| Crystal | Case | Method | Remark | Result |
|---|---|---|---|---|
| the reaction CH3CH2C(O)CHCHCHCHCH* → CH3CH2C(O)CHCHCCHCH* + H* on Mo(110) | - | harmonic transition-state theory on r²SCAN+rVV10//rev-vdW-DF2 | the same calculation in rev-vdW-DF2 missed its lab check on barriers | log10 of the rate constant of the forward reaction in s⁻¹ at 200 °C 9.9; log10 of the rate constant of the forward reaction in s⁻¹ at 300 °C 10.5; log10 of the rate constant of the forward reaction in s⁻¹ at 400 °C 11.0; log₁₀(k_−1/s⁻¹), reverse step, per site with θ = 1 for each reacting adsorbate, T = 300 °C 4.8 |
| the reaction AlFI* → AlF* + I* on Al/Ir-terminated IrAl(110) | - | harmonic transition-state theory on r²SCAN+rVV10//rev-vdW-DF2 | the same calculation in rev-vdW-DF2 missed its lab check on barriers; DFT didn't follow the whole path | log10 of the rate constant of the forward reaction in s⁻¹ at 200 °C 11.2; log10 of the rate constant of the forward reaction in s⁻¹ at 300 °C 11.4; log10 of the rate constant of the forward reaction in s⁻¹ at 400 °C 11.5; log₁₀(k_−1/s⁻¹), reverse step, per site with θ = 1 for each reacting adsorbate, T = 300 °C 6.4 |
| reaction RuH2* + H* → RuH* + H2* on Al-terminated RuAl(100) | - | harmonic transition-state theory on RPBE//rev-vdW-DF2 | a stray imaginary mode, so a lower structure may lie near; a lower minimum lies just before the saddle; no saddle was found on the path | log10 of the forward rate constant in s⁻¹ at 200 °C, per site at unit coverages 5.0; log10 of the forward rate constant in s⁻¹ at 300 °C, per site at unit coverages 7.2; log10 of the forward rate constant in s⁻¹ at 400 °C, per site at unit coverages 8.8 |
| reaction Ta((CH3)3CNH2)N* → TaN* + (CH3)3CNH2* on N-terminated ε-TaN(10-11) | - | harmonic transition-state theory on optB88-vdW//rev-vdW-DF2 | the same calculation in rev-vdW-DF2 missed its lab check on barriers | log10 of the rate constant of the forward reaction in s⁻¹ at 200 °C -4.7; log10 of the rate constant of the forward reaction in s⁻¹ at 300 °C -1.6; log10 of the rate constant of the forward reaction in s⁻¹ at 400 °C 0.6; log₁₀(k_−1/s⁻¹), reverse step, per site with θ = 1 for each reacting adsorbate, T = 300 °C -3.0 |
| H-elimination step cyclo[CH2CHCHCHCHCHCHCH]* → cyclo[CHCHCHCHCHCHCHCH]* + H* on an Cu(111) slab | - | harmonic transition-state theory on RPBE//rev-vdW-DF2 | - | log10 of the rate constant of the forward reaction in s⁻¹ at 200 °C 7.7; log10 of the rate constant of the forward reaction in s⁻¹ at 300 °C 8.8; log10 of the rate constant of the forward reaction in s⁻¹ at 400 °C 9.6; log₁₀(k_−1/s⁻¹), reverse step, per site with θ = 1 for each reacting adsorbate, T = 300 °C 7.5 |
| the reaction Ir(acac)(CO)2* + H* → Ir(CO)2* + Hacac* on Ir(111) | Hacac: acetylacetone (enol), acac: acetylacetonate | harmonic transition-state theory on rev-vdW-DF2 | this method missed its lab check on barriers; the saddle is only one stage's, and another may be higher; DFT didn't follow the whole path; the saddle is mainly another motion than the bond's breaking | log10 of the forward rate constant in s⁻¹ at 200 °C, per site at unit coverages -4.0; log10 of the forward rate constant in s⁻¹ at 300 °C, per site at unit coverages -1.1; log10 of the forward rate constant in s⁻¹ at 400 °C, per site at unit coverages 1.0; log₁₀(k_−1/s⁻¹), reverse step, per site with θ = 1 for each reacting adsorbate, T = 300 °C 3.9 |
| the reaction CH3CCH* → CH3CC* + H* on Si-terminated Mo5Si3(110) | - | harmonic transition-state theory on optB88-vdW//rev-vdW-DF2 | the same calculation in rev-vdW-DF2 missed its lab check on barriers | log10 of the rate constant of the forward reaction in s⁻¹ at 200 °C -1.6; log10 of the rate constant of the forward reaction in s⁻¹ at 300 °C 1.0; log10 of the rate constant of the forward reaction in s⁻¹ at 400 °C 2.9; log₁₀(k_−1/s⁻¹), reverse step, per site with θ = 1 for each reacting adsorbate, T = 300 °C 2.1; log10 of the reactive uptake coefficient per gas-surface collision at T = 300 °C 0.0 |
| the reaction cyclo[CCHCHCHCHCH]* → CHCHCHCHCHC* on Ru/Si-terminated CsCl-type RuSi(110) | - | harmonic transition-state theory on optB88-vdW//rev-vdW-DF2 | the same calculation in rev-vdW-DF2 missed its lab check on barriers | log10 of the rate constant of the forward reaction in s⁻¹ at 200 °C -2.9; log10 of the rate constant of the forward reaction in s⁻¹ at 300 °C -0.2; log10 of the rate constant of the forward reaction in s⁻¹ at 400 °C 1.8; log10 of the reverse rate constant in s⁻¹ at 300 °C 9.2 |